DFT results

## PaCsSb2 (R-3m, #166)
hybrid DFT (HSE06) results
computed Eg: 1.41 eV